CaCuP [P6_3/mmc, No. 194] was studied in HSE06, where its computed minimum vertical gap between the valence and conduction bands equals 1.35 eV.
YNi2P2 [I4/mmm, No. 139] was studied in r²SCAN, where its intrinsic resistivity at 300 K equals 17.5 micro-ohm cm.
Sr2MgGe2 [P4/mbm, No. 127] was studied in r²SCAN, where its ΔHf equals -0.54 eV atom⁻¹.
NaAlSi2S6 [P2_12_12_1, No. 19] (temperature: 300) was studied in Boltzmann equation in PET-MAD, on a structure that the potential relaxed and DFT didn't, where its average phonon linewidth-to-frequency ratio at 300 K from the Boltzmann transport equation with a machine-learned interatomic potential equals 10.5 %.
PbBI5 [I-4, No. 82] was studied in r2SCAN+rVV10, where its cell volume per atom equals 38.5 A^3/atom.
Within vdW-DF-cx, stannous sulfide [Pnma, No. 62] is found to have a ΔHf of -0.52 eV atom⁻¹. When SnS (Pnma) is measured, the formation enthalpy is -100 kJ/mol, or -0.5182 eV/atom (298 K).
AgMoO2(AsO4) [Pbca, No. 61] was studied in r2SCAN with independent particles and HSE06's gap, at 589 nm, where its Δn at 589 nm (for hν < direct Eg) equals 0.194 and its index of refraction at λ = 589 nm (if hν is below the direct bandgap) equals 2.19.
strontium tetrahydroborate [R-3, No. 148] was studied in r²SCAN, where its cell volume per atom equals 10.2 A^3/atom.